First-principles data

Compound & System & Theory & min. d(In–Cu), adsorbate In to surface Cu [Å] \\
\hline
In(NMe2)3 adsorbed on bare Cu(111) & molecular adsorption, coverage 0.67 nm⁻² & vdW-DF2 & 2.57 \\